First-principles data

Within r2SCAN+rVV10, Br-covered W(110) at a coverage of 1.2 Br atoms/nm², starting from the clean surface (lateral cell area of 0.85 nm²) (remark: this method missed its lab check on level shifts) is found to have an E_vac − EF of 4.66 eV and a work-function difference, modified minus unmodified surface of -0.27 eV.
fluorinated hexagonal La2O3(0001) with F in a reconstructed form, loaded with 5.0 HF molecules per nm² (lateral cell area of 1.20 nm²) was studied in r2SCAN+rVV10 (remark: a rebuilt layer, which a real surface needn't reach), where its mean net atomic charge (Bader) before modification, surface La that gains 2 added F neighbours equals 2.22 e, its mean net atomic charge (Bader) after modification, surface La with 2 added F neighbors equals 2.31 e, its mean bond length before surface modification of the La–F and La–O backbonds that stay unbroken (surface La that binds 2 of the added F atoms) equals 2.456 angstrom and its post-modification mean length of intact back-bonds to F and O at surface La sites with 2 added F equals 2.538 angstrom.
aqueous [Sn(C2H9N2)(OH)(H2O)3]²⁺ (roughly square pyramidal, singlet, ligand bound by 1 amine N, protonated at amine N; ligand, in any protonation state: ethylenediamine) was studied in B3LYP-D4/C-PCM with no outer waters, where its max. harmonic vib. freq. equals 3839 cm⁻¹.
Within r2SCAN+rVV10, a C atom (in C2H6Al; bonded to 3 H and Al; one of 2 alike) of the adsorbed product of the step AlMe3 → AlMe2* + Me* on pristine p(2×2)-reconstructed Ge(100) with buckled dimers (surface concentration Γ = 0.78 nm⁻²) (remark: the product may have lower forms) is found to have a distance from C to its nearest bonded H neighbour of 1.09 angstrom, a largest bonded C–H distance of 1.10 angstrom, a C-Al bond distance of 1.96 angstrom and a height above the topmost non-hydrogen atom of the adsorbate-free surface of 1.8 angstrom.
the reaction Rh(cod)(Cp)* + O* → Rh(Cp)* + cyclo[CH(O)CH2CH2CHCHCH2CH2CH]* on Rh(100) (cod: 1,5-cyclooctadiene) was studied in harmonic transition-state theory on rev-vdW-DF2 (remark: this method missed its lab check on barriers; the path may rise further; the barrier may be too low, as DFT didn't follow the whole path; only an estimate, as no saddle converged), where its log10(kf/s⁻¹) at 200 °C, per site at unit coverages equals -10.4, its log10(kf/s⁻¹) at 300 °C, per site at unit coverages equals -6.2, its log10(kf/s⁻¹) at 400 °C, per site at unit coverages equals -3.2 and its log10 of the site-normalized backward rate constant in s⁻¹ at unit coverages, 300 °C equals -17.2.
Within HSE06 hybrid DFT, Al_Si-Au_Si in diamond cubic Si (charge 0, spin 1, about C3v symmetry, nucleus: Si with 3 Si at 2.34 to 2.37 Å and 1 Al at 2.43 Å, 4.05 Å from the atom with the most spin, mean of 3 alike) (remark: the ground state is unsure; the isotropic part lacks core polarization) is found to have a smallest-magnitude principal value of the ²⁹Si hyperfine tensor of -5.68 MHz, an intermediate-magnitude principal value of the ²⁹Si hyperfine tensor of -5.83 MHz and a ²⁹Si HF tensor principal value Aii (largest in magnitude) of -13.0 MHz.
the reaction Ru(C2H5)Cp(CO)2* → Ru(CH3CH)Cp(CO)2* + H* on Ru(0001) precovered with 5.0 O per nm² (simulation cell of 1.59 nm² in the surface plane) was studied in harmonic transition-state theory on optB88-vdW//rev-vdW-DF2 (remark: the same calculation in rev-vdW-DF2 missed its lab check on clean surfaces' barriers; may be too fast, as any rise to the separated fragments isn't counted), where its log₁₀ of the forward rate constant kf (s⁻¹) at 200 °C equals 7.3, its log₁₀ of the forward rate constant kf (s⁻¹) at 300 °C equals 8.2 and its log₁₀ of the forward rate constant kf (s⁻¹) at 400 °C equals 8.8.
Within HSE06 on r2SCAN geometries, an O atom (bonded to 3 In and 1 Ga; 2.96 Å from the defect) at an O vacancy (charge 0; the missing O was bonded to 1 In, 2 Ga and 1 Zn; nearest metals Ga at 1.6 Å, Ga at 1.6 Å, In at 2.2 Å, Zn at 2.4 Å and In at 3.7 Å) in amorphous phase of In-Ga-Zn-O with 2:1:1 cation stoichiometry (remark: such values missed their lab check; a learned potential made the glass) is found to have an oxygen-17 quadrupolar coupling C_Q of -1.47 MHz.
interstitial F at the (103)[010] symmetric tilt grain boundary in C11b MoSi2 (one solute atom per 0.99 nm²) was studied in r2SCAN meta-GGA (remark: not checked against measurements), where its segregation energy at the free surface for the solute in its preferred site on either fracture surface, zero at an interstitial site in bulk MoSi2 (negative = segregates) equals -6.15 eV.
Within r2SCAN+rVV10, the ligand transfer O* + SO2Cl2 → O-SO2Cl* + Cl*, which hands Cl to a top Y atom (originally bonded to 5 O) on Y2O3 (bixbyite), (111) surface, no adsorbates (lateral cell area of 1.94 nm²) (remark: the saddle covers only a later part of the step) is found to have a zero-point vibrational energy correction to the barrier from the adsorbed state of -0.01 eV and a ZPE(TS) − ZPE(separated reactants) of 0.03 eV.
Within r2SCAN meta-GGA, AlN (P63mc) with Te on 6.25% of the N sites (3.0×10²¹ cm⁻³) (periodic array of neutral dopants, at the undoped r2SCAN lattice, no spin-orbit coupling) (remark: not checked against measurements; the structure may be peculiar to so small a cell) is found to have a calculated centroid of the third-lowest majority-spin gap impurity band relative to E_VBM of 2.19 eV, a calculated bottom of the third-lowest majority-spin impurity band in the gap (above the valence band edge) of 1.68 eV, a calculated top of the third-lowest majority-spin impurity band in the gap (above the valence band edge) of 2.43 eV, an electron filling of the third-lowest in-gap impurity band in the majority-spin channel of 100 %, a share on Te of the third-lowest majority-spin impurity band in the gap of 2.0 % and a share on Te's neighbors of the third-lowest majority-spin impurity band in the gap of 37 %.
Within rev-vdW-DF2, Nb in place of one Mo atom 0.7 Å below the stepped Mo(321) surface is found to have a signed vertical distance of Nb above the clean slab's top atoms of -0.61 angstrom, a Nb displacement from the ideal lattice site of 0.13 angstrom, a Nb–Mo nearest-neighbour distance of 2.70 angstrom, a Bader charge on Nb of 0.47 e and a largest atomic displacement in the host lattice of 0.05 angstrom.
C_O-Ge_Si in alpha-quartz SiO2 (most stable geometry for each charge state) was studied in DD-r2SCAN (remark: the supercell may bias an open shell's anisotropy; not checked against measurements), where its lowest principal elastic dipole moment at charge 0 (positive sign: defect expands the lattice) equals -0.5 eV, its intermediate eigenvalue of the elastic dipole tensor in charge state 0 (positive for lattice expansion) equals 1.4 eV and its largest eigenvalue of the defect force-dipole tensor at charge 0 (positive when the defect expands the lattice) equals 8.8 eV.
Within HSE06 on r2SCAN geometries, a Ga atom (bonded to 4 O; 3.08 Å from the defect) at interstitial H (charge -1; as H on metal; nearest metals Zn at 1.7 Å, Zn at 1.7 Å, Ga at 2.6 Å, Ga at 3.1 Å and In at 3.3 Å) in amorphous phase of In-Ga-Zn-O with 1:4:1 cation stoichiometry (remark: such values missed their lab check; a learned potential made the glass; usually not the lowest form at this charge) is found to have a ⁷¹Ga C_Q of 18.3 MHz.
A B atom (in B2H6; bonded to 3 H, and to O of the surface) of reacted B2H6 (rearranged) on bare Cu2O (111) substrate (surface concentration Γ = 0.81 nm⁻²) was studied in PBEsol ΔSCF on r2SCAN+rVV10 geometries (remark: its lab check passed, but had no case like this; another termination may be more stable; the surface is metastable, as it has a lower form; includes a rearrangement of the slab; other products may be lower; less sure, as electrons probably drifted into a level that the hole pulls down), where its BE(B 1s) relative to E_vac of the surface prior to adsorption (single-line experimental calibration) equals 195.20 eV.
Within r2SCAN meta-GGA, an O atom (bonded to 1 Ga and 3 Zn; 3.36 Å from the defect) at an O vacancy (charge +2; the missing O was bonded to 1 Ga and 2 Zn; nearest metals Zn at 1.9 Å, Ga at 2.4 Å, Zn at 2.4 Å, Ga at 2.7 Å and Zn at 2.8 Å) in amorphous gallium zinc oxide with an atomic Ga:Zn ratio of 1:1 (remark: not checked against measurements; a learned potential made the glass; without the cell's charged background, about 0.2 eV higher per unit of positive charge; with the core hole its sign may differ) is found to have an initial-state O 1s binding energy relative to the average for oxygen in the defect-free film of 0.42 eV and an initial-state O 1s core-level binding energy shift relative to the same atom in the defect-free structure of 0.35 eV.